Ir2 Pd1 Si2 [P4/mbm]
functional: r²SCAN
formation energy: -0.57 eV per atom

La1 Na2 Se4 Y1 [P2/m]
functional: SevenNet-0 (machine-learned potential)
formation energy: -1.74 eV per atom

Au3 Ta5 [P4/mmm]
functional: PBEsol
formation energy: -0.10 eV per atom

ordered Ba₀.₅Sr₀.₅Si₂ [P6/mmm]
functional: WC
remark: doubtful: it includes the strain energy of another functional's geometry
formation energy: -0.38 eV per atom